Simulation summary

When ZnO (space group P6_3mc) doped with 5.9×10²⁰ cm⁻³ of Mo replacing 1.39% of the Zn atoms (periodic doping, neutral charge state, lattice vectors held at pristine r2SCAN values, 3m symmetry at the dopant, SOC off) is calculated with LAK on r²SCAN geometries (remark: not checked against measurements), the mean energy of the second-lowest minority-spin Mo d level in the conduction band above the valence band edge is 3.92 eV, the E_bottom of the second-lowest minority-spin Mo d level in the CB measured from the VBM is 3.81 eV, the top of the second-lowest minority-spin d level of Mo in the conduction band relative to EV is 4.13 eV, the filling of the second minority-spin Mo d level counted up from the lowest, in the conduction band is 0.0 % and the percentage of the second-lowest minority-spin Mo d level in the conduction band localized on Mo is 50 %.